| Crystal | Space group | System | Method | Remark | Result |
|---|---|---|---|---|---|
| Zr2As | P-62m | - | PET-MAD-S 1.6 (machine-learned potential) | - | E_f -1.05 eV/atom |
| Ca4N2ClI | P-6m2 | -3% uniaxial strain along [11-20] | PET-OMat-S (machine-learned potential) | - | strain energy E_s 6.763 meV/atom; σ (uniaxial, tension positive) -3.457 GPa |
| C₃N₃Nb₄Ta₂ | P3m1, #156 | - | r²SCAN | - | a-axis length 3.028 Å; cell parameter along the c axis 16.46 Å; calculated density 10.31 g cm⁻³; mean nearest-neighbor separation 2.200 Å |
| O₃PtSr | Imma, #74 | - | r²SCAN0 | - | calculated energy gap 2.31 eV |
| As₄BeGe₂Hg | I4̄2m, #121 | - | r²SCAN+SOC | doubtful: it includes the strain energy of another functional's geometry | E_f -0.10 eV/atom |
| Ca₆S₈Zr | Fm3̄m, #225 | - | GGA-PBEsol | - | cell volume per atom 23.3 Å3/atom |
| MgCdO2 | Pmmn | - | GGA-PBEsol | without LO-TO splitting | highest optical phonon frequency at Γ 502 cm⁻¹ |
| Ir₃Ta | P6₃/mmc, #194 | cell parameters taken from TaNi₃ | r²SCAN | - | calculated energy gap 0.00 eV |
| Sc3ZnO | Pm-3m | - | vdW-DF-C09 | - | near-Fermi-level density of states (DOS, window half-width ≈ 0.2 eV) 0.407 states/eV per atom |
| Be₂CdSe₂Te₂Zn | Pmm2, #25 | - | r²SCAN | - | calculated density 5.260 g cm⁻³; mean nearest-neighbor separation 2.416 Å; a-axis length 4.069 Å; lattice constant b 8.070 Å; cell parameter along the c axis 5.855 Å; avg. NN distance at the Be site (4 neighbors) 2.393 Å |
| In₅PSb₄ | R3m, #160 | under biaxial strain of +1.5% in the (0001) plane | MACE-MPA-0 (machine-learned potential) | - | frequency of the lowest Γ-point optical mode (negative values denote imaginary frequencies) 26.00 cm⁻¹ |
| MgZnSi2Sb3P | P1 | - | PBEsol+D3(BJ) | - | calculated energy gap 0.58 eV |